First-principles data

| Compound | Symmetry | Case | Method | Static permittivity |
|---|---|---|---|---|
| rhombohedral SrBi₂ZrO₆ | R3, rhombohedral | under 8 GPa pressure | r²SCAN | 30.7 |